amorphous In-Ga-Zn oxide (In:Ga:Zn = 1:4:1), O atom (bonded to 1 In and 2 Ga; 3.48 Å from the defect) at interstitial H (charge +1; as a hydroxyl; nearest metals In at 2.5 Å, In at 2.7 Å, Ga at 3.0 Å, In at 3.2 Å and In at 3.3 Å) by r2SCAN (remark: such values missed their lab check; a learned potential made the glass) -> quadrupole coupling C_Q of ¹⁷O 6.51 MHz, field-gradient asymmetry η 0.33